DFT results

r2SCAN meta-GGA run on amorphous In-Ga-Zn oxide (In:Ga:Zn = 2:1:1), O atom (neighbours Zn at 1.96 Å (which has 4 O), In at 2.10 Å (6 O), In at 2.12 Å (5 O), In at 2.30 Å (6 O)), defect-free, quenched sample 4 (remark: not checked against measurements; a learned potential made the glass) finished: initial-state O 1s binding energy relative to the average for oxygen in the defect-free film = -0.26 eV